First-principles data

With optB86b-vdW, we obtain for an AbA BcB CaC van der Waals homostructure of 3 WS2 layers (site letters run upward through the stack, cations lowercase and anions uppercase) (remark: not checked against measurements) an atom-averaged electrostatic potential of layer 2 minus that of layer 1 (counting from the bottom) of -49.4 mV and an atom-averaged electrostatic potential of layer 3 minus that of layer 2 (counting from the bottom) of -63.9 mV.

Calculations on few-layer WSe2 (N = 4) stacked as AbA–BaB–AcA–CaC (site letters run upward through the stack, cations lowercase and anions uppercase) with rev-vdW-DF2 (remark: not checked against measurements) yield an atom-averaged electrostatic potential of layer 2 minus that of layer 1 (counting from the bottom) of 9.2 mV, an atom-averaged electrostatic potential of layer 3 minus that of layer 2 (counting from the bottom) of -51.8 mV and an atom-averaged electrostatic potential of layer 4 minus that of layer 3 (counting from the bottom) of -10.7 mV.

Calculations on a 3-layer stack of MoS2 in AbA BaB AbA stacking (sites lettered from the bottom, anions in capitals) with rev-vdW-DF2 (remark: not checked against measurements) yield an atom-averaged electrostatic potential of layer 2 minus that of layer 1 (counting from the bottom) of 8.5 mV and an atom-averaged electrostatic potential of layer 3 minus that of layer 2 (counting from the bottom) of -8.5 mV.